Simulation summary

(2×2)-O_hcp/Ru(0001) at θ_O = 0.25, surface Ru atom (bonded to H and 9 Ru, and to C and Mo of the adsorbate; 1.1 Å below the adsorbate-free surface's top heavy atom) beside intact adsorbed Mo(C6H6)2, adsorbed at a surface density of 0.99 × 10¹⁴ per cm² by PBEsol ΔSCF on r2SCAN+rVV10 geometries (remark: its lab check passed, but had no case like this; partly dissociated, with a bond stretched by over 18%; at best metastable, as a reacted form is lower; a bond of the surface opens) => core-level Ru 3d5/2 binding energy (from the Fermi level, calibrated to one measured line) 279.77 eV, core-level Ru 3d5/2 binding-energy shift (relative to the substrate's own line) -0.23 eV